[RPBE on r²SCAN geometries] orthorhombic titanium disilicide in Fddd, hafnium impurity atoms dissolved, rich limits set by the pure elements or spontaneous vacancies, ignoring other compounds (remark: the same calculation in r2SCAN missed its lab check; this route is in doubt): Q (V_Ti mechanism, equilibrium, Ti-rich, from the most stable site) = 7.46 eV, activation energy for Ti-vacancy-mediated diffusion at equilibrium under Si-rich conditions, referenced to the most stable site = 5.91 eV
[PBEsol] the Σ17 (410)[001] symmetric tilt grain boundary in rock-salt MgO (remark: from thin grains and few k-points, so it can be tenths of an eV off): position of the highest occupied level relative to the bulk valence band edge = 0.00 eV, lowest unoccupied state energy referenced to the bulk conduction-band minimum = -1.09 eV
[HSE06 ΔSCF on r²SCAN+rVV10 geometries] bare amorphous InGaZnO4, N atom (bonded to 2 C and Ti; one of 2 alike) of intact adsorbed Ti(NMe2)4, coverage 0.86 per nm² (remark: its lab check passed, but had no case like this; one small patch, and a learned potential made the glass; at best metastable, as a reacted form is lower): N 1s core-electron binding energy (CEBE) from the adsorbate-free substrate's vacuum level on a scale anchored to one measured line = 403.51 eV
[optB88-vdW//rev-vdW-DF2] CH3C(CH)CH2* → CH3C(CH)CH* + H* on W(110) (remark: the same calculation in rev-vdW-DF2 missed its lab check): forward activation barrier from the adsorbed reactant = 0.36 eV
[ωB97X-D3(BJ)] gaseous Si(nBu)Cl2⁻, singlet, anion of: butyldichlorosilicon: ZPVE = 3.413 eV
[ωB97M-V//ωB97X-D3(BJ)] gas-phase fragmentation of the IrH(CO)3⁻ anion to Ir(CO)3⁻ and atomic hydrogen (remark: not checked against measurements): ΔE_diss(0 K) = 2.29 eV
[r²SCAN+rVV10] methylated amorphous SiO2 (a model of SiOCH), with 2.8 Si-CH3 and 1.4 OH per nm², full inhibitor layer of methanesulfonic acid (bound by MeSO3H + OH* → CH3SO3* + H2O), 1.45 nm² cell, 0.7 molecules per nm² (remark: another form might fill its gaps; one patch of a glass that a learned potential made; the slab may have a lower form): highest occupied level of the slab relative to vacuum = -7.73 eV, slab CBM vs. vacuum = -1.33 eV
[r2SCAN] cubic nickel monoaluminide in Pm-3m, Mo diffusing by the vacancy mechanism, on Al's site, paired with a vacancy of Al: QTAIM charge of Mo in the ground-state configuration = 0.56 e, μ(Mo) in the lowest-energy state = 0.0 μ_B, relaxation volume in the lowest-energy state = -2.2 Å³, shortest Mo-Ni distance in the lowest-energy state = 2.45 Å, shortest Mo-Al distance in the lowest-energy state = 2.89 Å
[r2SCAN] layered hexagonal (held flat) Al0.67Sc0.33N with La on 8.33% of the cation sites, clamped to the wurtzite phase's (0001) plane at -2% biaxial strain, one quasi-random Al28Sc16La4N48 cell (remark: not checked against measurements): total energy difference with respect to the wurtzite-phase film = 437.0 meV per formula unit
[rev-vdW-DF2] CCHCH2CC on Ir(111) (remark: this method missed its lab check): ΔEf [CH4(g)/H2(g) reference] = 5.09 eV
[ωB97M-V//ωB97X-D3(BJ)] gas-phase protolysis Ti(N(CH3)2)4 + HCl → Ti(N(CH3)2)3Cl + HN(CH3)2 (remark: this method missed its lab check on transition metals' reaction enthalpies): ΔrH(298 K) = -107.1 kJ mol⁻¹, reaction Gibbs free energy (T = 100 °C, p = 1 bar) = -115.4 kJ mol⁻¹, reaction Gibbs free energy (T = 200 °C, p = 1 bar) = -118.1 kJ mol⁻¹, reaction Gibbs free energy (T = 300 °C, p = 1 bar) = -120.8 kJ mol⁻¹, reaction Gibbs free energy (T = 400 °C, p = 1 bar) = -123.5 kJ mol⁻¹
[RPBE//rev-vdW-DF2] CH3CH(CH3)CH2C(CH3)CH3* → CH3CH(CH3)CHC(CH3)CH3* + H* on Ru(0001): forward activation barrier from the adsorbed reactant = 0.25 eV
[r²SCAN molecular dynamics] cubic silicon in Fd-3m, Si PKA, bonded to 4 Si, 144-atom cell at 0 K, kicked along [-0.04 -0.73 1], 35° from pointing at a bonded neighbour, on a line that passes 0.6 Å from the Si atom 3.8 Å ahead, one trajectory after a recoil of 27.1 eV: recoil atom displacement after 3.32 fs = 0.45 Å, recoil atom displacement after 5.03 fs = 0.67 Å, recoil atom displacement after 7.76 fs = 1.00 Å, recoil atom displacement after 10.77 fs = 1.33 Å, recoil atom displacement after 16.13 fs = 1.86 Å, recoil atom displacement after 24.42 fs = 2.57 Å
[r²SCAN+rVV10//rev-vdW-DF2] the reaction CH2C(O)CC(C)O* + O* → CHC(O)CC(C)O* + OH* on Mo(321) (remark: the same calculation in rev-vdW-DF2 missed its lab check): activation energy relative to the separately adsorbed reactants = 1.22 eV
[rev-vdW-DF2] anti-aligned van der Waals bilayer of SnSe2 with an AbC bottom layer and a CbA top layer, at +2% biaxial strain, sites lettered from the bottom, anions in capitals (remark: not checked against measurements; sensitive to the choice of valence shells): total energy relative to the AbC AcB stacking = 125.40 meV per unit cell, interlayer separation measured between the facing planes of atoms = 3.824 Å
[ωB97M-V//ωB97X-D3(BJ)] gas-phase dissociation AsMe2(NHMe) → AsMe2 + NHMe (remark: not checked against measurements): bond cleavage energy at 0 K = 2.65 eV
[HSE06] wurtzite Zn0.67Mg0.33O with Ga on 12.5% of the cation sites and compensating vacancies on 6.25% of the cation sites, stress-free, one quasi-random Zn23Mg16Ga6O48 cell, single domain (remark: not checked against measurements): piezoelectric tensor component e33 = 1.52 C/m², piezoelectric tensor component e31 = -0.57 C/m², piezoelectric tensor component e15 = -0.37 C/m², piezoelectric modulus e31,f of a laterally clamped film = -1.47 C/m²
[DD-PBE0 on HSE06 geometries] beta-Si3N4 in P63/m, O on N's site next to P on Si's site, charge -1, spin 1/2, on the N site with 3 Si at a mean 1.73 Å, about C1 symmetry, nucleus: Si with 4 N at 1.73 to 1.75 Å, 2.88 Å from the atom with the most spin (remark: this charge is never the stable one; the isotropic part lacks core polarization): isotropic HFCC of ²⁹Si = -29.1 MHz, b(²⁹Si) (A∥ = a + 2b) = -2.09 MHz
[rev-vdW-DF2//r²SCAN+rVV10] monoclinic HfO2(-111) with hydroxyl coverages of 2.3 OH/nm² (terminal) and 2.3 OH/nm² (bridging), reaction (O)2Hf(C5H5)(NMe2)* + H2O → (O)2Hf(C5H5)(OH)* + HNMe2 (co-reactant's ligand exchange; following O-H* + HfCp(NMe2)3 → O-Hf(C5H5)(NMe2)2* + HNMe2 and then O-H* + O-Hf(C5H5)(NMe2)2* → (O)2Hf(C5H5)(NMe2)* + HNMe2; the grafted Hf is bonded to three O of the surface), 1.31 nm² cell (remark: r2SCAN+rVV10 missed its lab check on barriers; the barrier may be largely the molecule's release from another site): activation energy with respect to the adsorbed reactant = 0.86 eV, transition-state energy relative to the separated reactants = -0.27 eV, Ea,rev (from adsorbed products) = 1.41 eV, energetic span of the reaction path, desorption included (largest rise from any state to a later one) = 1.07 eV
[r2SCAN] a-In2O3, In atom (bonded to 6 O; 2.35 Å from the defect) at an O vacancy (charge +2; the missing O was bonded to 4 In; nearest metals In at 2.0 Å, In at 2.4 Å, In at 2.5 Å, In at 2.7 Å and In at 3.2 Å) (remark: such values missed their lab check, which had only other elements; a learned potential made the glass; includes a lasting rearrangement of the glass): ¹¹⁵In NQCC (C_Q) = 291 MHz, η (EFG) = 0.56
[RPBE on rescaled rev-vdW-DF2 geometries] Ag in place of one Co atom in the top plane of the ferromagnetic Co(0001) surface (remark: the same calculation in rev-vdW-DF2 missed its lab check on pure metals): substitution energy ΔE_sub (Ag source: solid Ag, Co sink: bulk ferromagnetic Co) = 0.37 eV, segregation energy ΔE_seg referenced to a like site 4.0 Å beneath the surface (negative values favour this site) = -1.22 eV
[transition-state theory on r²SCAN+rVV10] non-crystalline Al2O3 with 7.2 surface OH groups per square nanometer, reaction [C2H5O]* + MoCl5 → Cl* + [C2H5O]MoCl4 at a full inhibitor layer of ethanol (bound by EtOH + OH* → C2H5O* + H2O; 5.4 per nm²), 1.11 nm² cell, gas at 10 Pa (remark: not checked against measurements; from a constrained structure, not a true saddle; one patch of a glass that a learned potential made; the slab has a lower form; with estimated vibrations): Arrhenius activation energy of the surface reaction starting from the adsorbed state at 400 °C = 0.50 eV, log10 of the pre-exponential factor for the reaction from the adsorbed state in s⁻¹ at 400 °C = 13.2, lg(k/s⁻¹) for the reaction starting from the adsorbed state, 400 °C = 9.5, log10 of the reaction probability per surface collision at 400 °C = -3.0
[ωB97M-V/SMD//B3LYP-D4] the aqueous cleavage of the Si-O bond of SiF3-OSi(OH)3 (a cluster model of SiO2) by acid hydrolysis with H3O⁺, 3 further explicit waters, etchant at 1 mol/L, associative path (remark: this method missed its lab check; the change with temperature is unreliable; probably too high, as the hydronium must stay beside the bond): ΔG‡ at 80 °C (maximum rise in G from the reactants or any prior minimum) = 80.9 kJ mol⁻¹, common logarithm of the transition-state theory (TST) rate per bond per second in 1 molar etchant at 80 °C = 0.9, ΔG‡ at 160 °C (maximum rise in G from the reactants or any prior minimum) = 99.9 kJ mol⁻¹, common logarithm of the transition-state theory (TST) rate per bond per second in 1 molar etchant at 160 °C = 0.9
[r²SCAN with HSE06 band edges] aluminum nitride, Ni in an interstitial position (remark: a lower state may be missing; less sure for a partly filled d or f shell; the host's gap may be too narrow): (+1/0) defect level above the top of the valence band = 2.71 eV, donor ionization energy (+1/0) = 2.89 eV
[PBE0-D3(BJ)//ωB97X-D3(BJ)] gas-phase dissociation BMe2(NHMe) → BMe(NHMe) + CH3 (remark: not checked against measurements): bond cleavage energy at 0 K = 4.25 eV
[HSE06 (relaxed in HSE06)] oxygen vacancy in amorphous In–Zn–O (In:Zn = 1:2) (remark: a learned potential made the glass; not checked against measurements): σ(Em,min) over sites, single vacancy hop, q = +2 = 0.26 eV
[RPBE] (Al2Ga)≡N• dangling bond near the Si3N4/polar Al0.25Ga0.75N interfaces, 0.8 Å into the Al0.25Ga0.75N from interface 2, the N face, (000-1), of Al0.25Ga0.75N against Si3N4, total charge 0, reaction: N-H + H′2 → N-H′ + HH′ (remark: one path at one site in one model; an end point may not be fully relaxed; more than one step, with one saddle converged; the path dips below its end; not checked against measurements): activation energy of the reverse reaction = 0.67 eV
[transition-state theory on r²SCAN+rVV10] HfSiO4 (amorphous), reaction Si-O + H2 → Si-H + H-O of one molecule with one Si-O bond, at one 1.65 Å bond picked as typical, with the attacked Si bonded to 4 O, and the leaving O to 1 Si and 2 Hf at angles of 95° and 127° to the bond (remark: not checked against measurements; a learned potential made the glass; other bonds change too; the search is unsure in glasses with a metal; a higher saddle may lie on the way; no tunnelling or back reaction): lg k at 400 °C (rate constant k in s⁻¹, reactant molecule already beside the bond) = -8.9, lg r at 400 °C (reaction frequency r per bond in s⁻¹, gas uptake equilibrated at 1 bar) = -13.4, lg k at 900 °C (rate constant k in s⁻¹, reactant molecule already beside the bond) = -0.5, lg r at 900 °C (reaction frequency r per bond in s⁻¹, gas uptake equilibrated at 1 bar) = -4.9
[HSE06 on r²SCAN geometries] amorphous Ga2O3, O atom (bonded to 3 Ga; to 4 Ga without the defect; 2.68 Å from the defect) at interstitial H (charge -1; as a hydroxyl; nearest metals Ga at 2.4 Å, Ga at 2.5 Å, Ga at 2.5 Å, Ga at 2.6 Å and Ga at 2.7 Å) (remark: such values missed their lab check; a learned potential made the glass; metals trap two of the electrons, and in HSE06 such forms are almost never as stable as charge +1; includes a lasting rearrangement of the glass): oxygen-17 quadrupolar coupling C_Q = 4.68 MHz
[vdW-DF2] VO(OiPr)3 adsorbed on bare Cu(111), coverage 0.67 per nm², intact (remark: the same calculation in r2SCAN+rVV10 missed its lab check): adsorption energy (negative if bound) = -1.04 eV
[scalar-relativistic LDA] an isolated pair of neutral Se and Bi atoms, lowest electronic state found, classical scattering by the repulsive part of the potential, by centre-of-mass energy (remark: not checked against measurements): momentum transfer cross-section σmt at a collision energy of 100 eV = 5.24 Å², momentum transfer cross-section σmt at a collision energy of 300 eV = 3.38 Å², momentum transfer cross-section σmt at a collision energy of 1000 eV = 1.93 Å², momentum transfer cross-section σmt at a collision energy of 3000 eV = 1.05 Å²
[rev-vdW-DF2] the reaction Ti(Cp)* → Ti* + (Cp)* on Al-terminated Al3Ti(110): Ti-C separation at the saddle point for the dissociating bond = 3.42 Å, ν_imag of the transition state (magnitude, slab frozen) = 37 cm-1, Bader charge on the adsorbate in the transition state (net) = -0.35 e, ZPE(TS) − ZPE(reactant state) = -0.06 eV